DFT results

formula	space group	system	method	remark	⁶⁹Ga quadrupolar coupling constant C_Q [MHz]	Voronoi spin population of the atom [electrons]
wurtzite GaN	P63mc	In on Ga's site next to Mg on Ga's site, charge 0, spin 1/2, about C1 symmetry, nucleus: Ga with 4 N at 1.92 to 1.95 Å, 5.05 Å from the atom with the most spin	DD-PBE0 on HSE06 geometries	may not be the lowest state of this charge; the cell is far too small for this state; sensitive to the k-mesh	-8.97	-0.001
beta-Ga2O3	C2/m	Re at the Ga position (Re(Ga)), charge +3, spin 1/2, on the Ga site with 6 O at a mean 2.00 Å, about Cs symmetry, nucleus: Ga with 4 O at 1.80 to 1.99 Å, 3.44 Å from the atom with the most spin	DD-PBE0 on HSE06 geometries	-	52.0	0.000